Computed values

[DFT-r2SCAN] CuAsH4 [Cmmm], at 4 GPa: total density of states (TDOS) at EF = 0.162 states/eV per atom
[DFT-PBEsol] Ge2 Si2 Ta1 W1 [Cm, no. 8]: total density of states (TDOS) at EF = 0.247 states/eV per atom
[DFT-PBE] Ge1 Ni2 Si1 [Pmc21, no. 26], +3% biaxial strain parallel to (001), zero out-of-plane strain: total density of states (TDOS) at EF = 0.316 states/eV per atom
[DFT-PBEsol] Al: total density of states (TDOS) at EF = 0.414 states/eV per atom, mean Fermi velocity ⟨vF⟩ = 14.31 10⁵ m/s, Hill-averaged shear modulus GH = 30.66 GPa, Young's modulus E in the Hill approximation = 81.88 GPa, elastic modulus C11 = 117.2 GPa, elastic modulus C12 = 65.57 GPa; vs experiment: shear modulus = 25 GPa (fcc, 298 K), Young's modulus = 70 GPa (thin rod), C11 = 105.6 GPa (single crystal, 298 K), C12 = 60.41 GPa (single crystal, 298 K)
[DFT-PBE] Co1 Ni1 Si4 [R-3m, no. 166], [11-20] axis strained by +1.5%, remaining dimensions unchanged: total density of states (TDOS) at EF = 0.208 states/eV per atom, ΔE vs. the undeformed cell = 2.567 meV atom⁻¹, longitudinal stress in uniaxial tension (+) or compression (−) = 4.069 GPa
[DFT-PBE] Cu5CoSn2 [Pmm2], at 2.5 GPa: total density of states (TDOS) at EF = 0.539 states/eV per atom
[rev-vdW-DF2] romarchite (SnO), -1.5% (001) biaxial strain: total density of states (TDOS) at EF = 0.022 states/eV per atom, ΔE vs. the undeformed cell = 4.622 meV atom⁻¹, average in-plane normal stress (+ tensile, − compressive) = -2.595 GPa
[revTPSS] Mg1 P2 Si1 [R-3m, no. 166]: total density of states (TDOS) at EF = 0.371 states/eV per atom, mean Fermi velocity ⟨vF⟩ = 8.521 10⁵ m/s
[DFT-PBE] Au1 Mg1 Pb8 [C222, no. 21] (remark: doubtful): total density of states (TDOS) at EF = 0.491 states/eV per atom
[DFT-PBEsol] Hf1 Ni2 V1 [P4/mmm, no. 123]: total density of states (TDOS) at EF = 1.397 states/eV per atom, mean Fermi velocity ⟨vF⟩ = 2.478 10⁵ m/s
[DFT-PBE] Ag1 In1 Pd1 Re1 [F-43m, no. 216]: total density of states (TDOS) at EF = 0.488 states/eV per atom, mean Fermi velocity ⟨vF⟩ = 5.012 10⁵ m/s, spin polarization near EF = 17.82 %, maximum local spin moment = 1.874 Bohr magnetons
[DFT-PBE] Ni1 Pt1 Si1 [P63/mmc, no. 194], under 7.5 GPa: total density of states (TDOS) at EF = 0.583 states/eV per atom
[optB88-vdW] Ge1 Ti1 [P63/mmc, no. 194]: total density of states (TDOS) at EF = 0.266 states/eV per atom, mean Fermi velocity ⟨vF⟩ = 3.197 10⁵ m/s
[DFT-PBE] C3 Nb1 Zr2 [P-3m1, no. 164]: total density of states (TDOS) at EF = 0.285 states/eV per atom
[DFT-PBE] Ag1 Al2 Cu1 [P2/m, no. 10], +2.4% (001) biaxial strain (remark: doubtful): total density of states (TDOS) at EF = 0.303 states/eV per atom
[rVV10] Sn2Ga2Te5 [P-3m1] (remark: doubtful): total density of states (TDOS) at EF = 0.524 states/eV per atom